First-principles data

Q: What does optB86b-vdW on r2SCAN geometries give for vacancy-mediated migration of zinc in tetragonal Ru₂Al₃ intermetallic (space group I4/mmm) (occupying the Ru lattice site, associated with a missing Ru atom) (remark: the same calculation in r2SCAN missed its lab check; an upper bound)?
A: The activation energy of diffusion at a fixed vacancy concentration is 2.80 eV.

Task: estimate the r²SCAN result for vacancy-mediated migration of cadmium in cubic cobalt disilicide (space group Fm-3m) (occupying the Si lattice site, associated with a missing Si atom) (remark: this method missed its lab check; a structure wasn't relaxed in its final electronic state).
Answer: activation energy of diffusion at a fixed vacancy concentration 0.86 eV

Q: What does RPBE on r2SCAN geometries give for vacancy-mediated migration of antimony in trigonal ditantalum carbide (space group P-3m1) (occupying the Ta lattice site, associated with a missing Ta atom) (remark: the same calculation in r2SCAN missed its lab check)?
A: The activation energy of diffusion at a fixed vacancy concentration is 2.96 eV.

Task: estimate the r²SCAN result for vacancy-mediated migration of hafnium in hexagonal titanium carbosilicide (space group P6₃/mmc) (occupying the Si lattice site, associated with a missing Si atom) (remark: this method missed its lab check).
Answer: activation energy of diffusion at a fixed vacancy concentration 1.17 eV

Q: What does r²SCAN give for vacancy-mediated migration of vanadium in orthorhombic titanium disilicide (space group Cmcm) (replacing titanium, paired with a titanium vacancy, with a < c < b) (remark: this method missed its lab check; an upper bound)?
A: The activation energy of diffusion at a fixed vacancy concentration is 4.85 eV.

Q: What does RPBE on r2SCAN geometries give for vacancy-mediated migration of scandium in hexagonal Ti₂AlN (titanium aluminum nitride) (space group P6₃/mmc) (occupying the Al lattice site, associated with a missing Al atom) (remark: the same calculation in r2SCAN missed its lab check; an upper bound)?
A: The activation energy of diffusion at a fixed vacancy concentration is 0.74 eV.

Task: estimate the r²SCAN result for vacancy-mediated migration of germanium in cubic rhodium aluminide (space group Pm-3m) (occupying the Al lattice site, associated with a missing Al atom) (remark: this method missed its lab check; an upper bound).
Answer: activation energy of diffusion at a fixed vacancy concentration 1.90 eV

Q: What does PBEsol on r2SCAN geometries give for vacancy-mediated migration of iridium in cubic ruthenium monoaluminide (space group Pm-3m) (occupying the Ru lattice site, associated with a missing Ru atom) (remark: the same calculation in r2SCAN missed its lab check)?
A: The activation energy of diffusion at a fixed vacancy concentration is 2.69 eV.

Task: estimate the RPBE on r2SCAN geometries result for vacancy-mediated migration of antimony in hexagonal vanadium aluminium carbide (space group P6₃/mmc) (occupying the Al lattice site, associated with a missing Al atom) (remark: the same calculation in r2SCAN missed its lab check).
Answer: activation energy of diffusion at a fixed vacancy concentration 0.32 eV

Q: What does RPBE on r2SCAN geometries give for vacancy-mediated migration of gallium in orthorhombic zirconium disilicide (space group Cmcm) (on Si's site, paired with a Si vacancy, axes c < a < b) (remark: the same calculation in r2SCAN missed its lab check)?
A: The activation energy of diffusion at a fixed vacancy concentration is 1.22 eV.

Q: What does PBEsol on r2SCAN geometries give for vacancy-mediated migration of potassium in orthorhombic molybdenum hemicarbide (space group Pbcn) (replacing molybdenum, paired with a molybdenum vacancy, with a < c < b) (remark: the same calculation in r2SCAN missed its lab check)?
A: The activation energy of diffusion at a fixed vacancy concentration is 2.29 eV.